Computed values

[RPBE on r2SCAN+rVV10 geometries] short-circuited RhAl(110)/wurtzite ZnO(0001)/RhAl(110) capacitor, idealized single-domain stack with sharp interfaces, film of 8 cation planes, its in-plane lattice imposed on RhAl (CsCl prototype) (remark: not checked against measurements; the electrode is strained by up to 6.0%; carriers spilled into the film in r2SCAN+rVV10, so barriers and fields reflect a pinned band edge, not the interface): internal electric field along the film normal (positive along the polarization) = 6.0 MV/cm
[DD-PBE0 on HSE06 geometries] diamond-cubic Ge (space group Fd-3m), Cr on Ge's site, at the measured lattice, charge -1, spin 3/2, about C3v symmetry, nucleus: Ge with 4 Ge at 2.42 to 2.45 Å, 4.12 Å from the atom with the most spin, mean of 3 alike (remark: may be spin-contaminated; sensitive to the k-mesh; rough, as it's sensitive to the k-mesh; the isotropic part lacks core polarization): isotropic hyperfine coupling A_iso of the ⁷³Ge nucleus = -9.20 MHz, anisotropic ⁷³Ge hyperfine coupling constant b (A∥ = a + 2b) = -0.18 MHz